First-principles data

Q: What does r2SCAN give for NaLaYAg intermetallic in P4mm, #99?
A: The ρλ along the c-axis is 26.91 10⁻¹⁶ Ω m².

Task: estimate the r2SCAN result for LaPt₃B (lanthanum platinum boride) in P4mm, #99.
Answer: ρλ along the c-axis 32.31 10⁻¹⁶ Ω m²

Task: estimate the r2SCAN result for MoB2 in I41/amd (on the lattice of TaB2).
Answer: ρλ along the c-axis 10.55 10⁻¹⁶ Ω m²

Q: What does r2SCAN give for Ba₂ZnAu intermetallic in P3m1, #156?
A: The ρλ along the c-axis is 17.71 10⁻¹⁶ Ω m².

Q: What does r2SCAN give for ZrRuCoP₂ (zirconium ruthenium cobalt phosphide) in I-4m2, #119?
A: The ρλ along the c-axis is 8.648 10⁻¹⁶ Ω m².

Q: What does r2SCAN give for AlNiP (aluminum nickel phosphide) in P4/nmm, #129?
A: The ρλ along the c-axis is 66.83 10⁻¹⁶ Ω m².

Q: What does PBEsol give for Pd₂AuGaSn intermetallic in P3m1, #156?
A: The ρλ along the c-axis is 19.64 10⁻¹⁶ Ω m².

Task: estimate the PBEsol result for SrZn₃Ag₂ intermetallic in P6/mmm, #191 (lattice parameters set to SrAu₃Ag₂ values).
Answer: ρλ along the c-axis 10.35 10⁻¹⁶ Ω m²

Q: What does r2SCAN give for Sc2AuGa3 in P3m1?
A: The ρλ along the c-axis is 85.25 10⁻¹⁶ Ω m².

Q: What does r2SCAN give for Ti₂Mo intermetallic in P4/mmm, #123?
A: The ρλ along the c-axis is 13.74 10⁻¹⁶ Ω m².

Q: What does PBEsol give for MoRu₂ intermetallic in P6₃/mmc, #194?
A: The ρλ along the c-axis is 6.881 10⁻¹⁶ Ω m².

Task: estimate the PBEsol result for TiCuPt intermetallic in P6₃/mmc, #194 (lattice parameters set to TiIrPt values).
Answer: ρλ along the c-axis 5.659 10⁻¹⁶ Ω m²